DFT results

Crystal, Symmetry, Method, Calculated energy gap [eV]
GeK2Se3, "P-1, No. 2", DD-RSH-CAM with spin-orbit coupling, 3.59